1. CuMgSe₄Zn₂ [I4̄2m]: PET-OMat-S (machine-learned potential) (remark: without LO-TO splitting) maximum zone-center phonon frequency (no LO-TO splitting) 270 1/cm
2. Ag₃Br₃Cs₂I₂ [C2/m]: SevenNet-0 (machine-learned potential) (remark: without LO-TO splitting) maximum zone-center phonon frequency (no LO-TO splitting) 129 1/cm
3. C₅H₁₀N₂NiO₈ [P1̄], at a pressure of 4 GPa: rVV10 (remark: doubtful: the cell isn't fully relaxed; without LO-TO splitting) maximum zone-center phonon frequency (no LO-TO splitting) 3455 1/cm
4. Ti4N2O5 [I4cm]: MACE-MPA-0 (machine-learned potential) (remark: without LO-TO splitting) maximum zone-center phonon frequency (no LO-TO splitting) 666 1/cm